DFT results

scalar-relativistic LDA gives a neutral Mn atom interacting with a neutral Lu atom in vacuum (lowest-lying state found, measured from the free-atom dissociation limit) (remark: not checked against measurements) an interaction potential at an internuclear distance of 0.3 Å of 9774.1 eV, an interaction potential at an internuclear distance of 0.35 Å of 6485.9 eV, an interaction potential at an internuclear distance of 0.4 Å of 4384.5 eV, an interaction potential at an internuclear distance of 0.45 Å of 3030.6 eV, an interaction potential at an internuclear distance of 0.5 Å of 2151.1 eV and an interaction potential at an internuclear distance of 0.6 Å of 1151.3 eV. scalar-relativistic LDA predicts that a neutral Ne atom interacting with a neutral Fe atom in vacuum (lowest-lying state found, measured from the free-atom dissociation limit) (remark: not checked against measurements) has an interaction potential at an internuclear distance of 2.8 Å of -0.024 eV.